Calculated properties

LDA run on zinc-blende vanadium nitride finished: magnetization M = 0.00 μ_B/atom
GGA-PBEsol run on Sb2RuFeO6 (C2/m), under 20 GPa (remark: doubtful) finished: magnetization M = 0.22 μ_B/atom
rSCAN run on MnGeS2 (Pmmm) finished: magnetization M = 0.00 μ_B/atom
LDA+U run on LiCr2InF8 (I422), -1.2% biaxial strain in the (001) plane finished: magnetization M = 0.67 μ_B/atom
WC run on MnVAsP (P3m1) finished: magnetization M = 0.40 μ_B/atom
GGA-PBEsol run on PdNi (R-3m), keeping the CoNi lattice finished: magnetization M = 0.47 μ_B/atom
r²SCAN run on Cr2SO6 (P42/mnm) finished: magnetization M = 0.00 μ_B/atom
vdW-DF2 run on SnReS4 (P3m1), under 0.5 GPa finished: magnetization M = 0.14 μ_B/atom
LDA run on CuIn2SnO6 (P-6m2), at 20 GPa finished: magnetization M = 0.10 μ_B/atom
LDA run on LiFeS2 (P-3m1), shear strain of +3.6% between the [0001] and [1-100] directions finished: magnetization M = 0.24 μ_B/atom
GGA-PBE run on FeCo3 (Cmmm), uniaxial strain ∥ [001]: +0.75% finished: magnetization M = 1.84 μ_B/atom
PW91 run on RhCo (R-3m), (11-20) plane strained biaxially by +2.4% finished: magnetization M = 1.16 μ_B/atom
GGA-PBE run on Y3NiB4 (Immm) finished: magnetization M = 0.00 μ_B/atom
LDA run on TaCoW2 (F-43m) (remark: not the ground state) finished: magnetization M = 0.32 μ_B/atom
r²SCAN run on CaCoGeO4 (Pnma) finished: magnetization M = 0.43 μ_B/atom
GGA-PBE run on CoNi3B2 (Fmm2), +3% uniaxial strain along [001], other dimensions held finished: magnetization M = 0.16 μ_B/atom